- Ta2HfAsP2 in Amm2: HSE calculated band gap 0.0 eV
- monoclinic Bi4Se3STe2 in Pm, monoclinic: HSE06+D3(BJ) (remark: doubtful) hole conductivity effective mass (directional harmonic mean) 0.219 mₑ